Calculated properties

Calculations on MnFe2Co9 (P4/mmm) with PET-OMat-S (machine-learned potential) (remark: without LO-TO splitting) yield a highest zone-center phonon of 280 cm-1.

With revPBE, we obtain for an ultrathin sheet of TiMoSe4 a work function of 4.86 eV.

With r2SCAN, we obtain for ZnHgSeTe (R3m, rhombohedral) (ε_biax = -2% in the (10-10) plane) (remark: doubtful: the gap is so narrow that the bands may be crossed or inverted) a theoretical band gap of 0.07 eV.

Calculations on NiCoFe2 (P4/mmm, tetragonal) with MACE-MPA-0 (machine-learned potential) yield a volume of 11.5 Å³/atom.